Calculated properties

Tl in Cu at 237 °C and −1.5 GPa / VASP (PBE) (remark: positive pressure is hydrostatic tension) / solute-vacancy binding energy: 0.409 eV / solute's relaxation volume: 13.7 Å³ / activation energy of the solute's diffusion: 1.53 eV / log10 of the solute's D in cm²/s: -17.22
Pb impurity in Ir at 150 °C and +0.3 GPa / VASP (PBE) (remark: positive pressure is hydrostatic tension) / solute-vacancy binding energy: 0.646 eV / exchange barrier: 0.365 eV / solute's relaxation volume: 7.63 Å³ / log10 of the solute's D in cm²/s: -37.09
Tl in Ir at 675 °C and −0.5 GPa / our DFT code (LDA) (remark: positive pressure is hydrostatic tension) / solute-vacancy binding energy: 0.496 eV / solute's relaxation volume: 5.88 Å³ / attempt frequency: 2.12 THz / log10 of the solute's D in cm²/s: -22.48
Sb impurity in Cu at 337 °C and +1 GPa / DFT (PBEsol) (remark: positive pressure is hydrostatic tension) / solute-vacancy binding energy: 0.463 eV / exchange barrier: 0.452 eV
In in Ag at 480 °C and −1.5 GPa / VASP (PBE) (remark: positive pressure is hydrostatic tension) / solute-vacancy binding energy: 0.0965 eV / exchange barrier: 0.407 eV / attempt frequency: 1.70 THz / log10 of the solute's D in cm²/s: -12.07
Sb impurity in Ag at 192 °C and +1 GPa / VASP (PBE) (remark: positive pressure is hydrostatic tension) / solute-vacancy binding energy: 0.241 eV / exchange barrier: 0.446 eV / solute's relaxation volume: 7.69 Å³ / log10 of the solute's D in cm²/s: -14.31
Tl impurity in Ag at 500 °C and +0.6 GPa / our DFT code (LDA) (remark: positive pressure is hydrostatic tension) / solute-vacancy binding energy: 0.198 eV / exchange barrier: 0.392 eV / attempt frequency: 1.51 THz / log10 of the solute's D in cm²/s: -13.07
Ge in Cu at 465 °C and +1.5 GPa / DFT (PBEsol) (remark: positive pressure is hydrostatic tension) / solute-vacancy binding energy: 0.227 eV / exchange barrier: 0.524 eV